Calculated properties

compound & space group & method & result \\
\hline
Al5FeHf & P4/mmm & r2SCAN & density 5.49 g/cm³; energy above competing phases 26 meV/atom; cohesive energy 4.50 eV/atom; states at Fermi level 0.42 per eV per atom \\
NiCrTiS4 & Imma & r²SCANh & density 3.92 g/cm³; energy above competing phases 2 meV/atom \\